DFT results

Crystal, Case, Functional, Remark, min. Mo-Mo bond distance [Å], Maximum Mo–Mo bond length [Å], d(Mo–Br_ads) [Å], d(Mo–Ti_ads) [Å]
clean Mo(110) surface, "surface Mo atom (bonded to 10 Mo, and to Br and Ti of the adsorbate; 0.1 Å above the adsorbate-free surface's top heavy atom; one of 2 alike) beside intact adsorbed TiBr4, coverage 0.89 per nm²", r2SCAN+rVV10, "partly dissociated, with a bond stretched by over 18%; at best metastable, as a reacted form is lower", 2.68, 3.20, 2.74, 3.25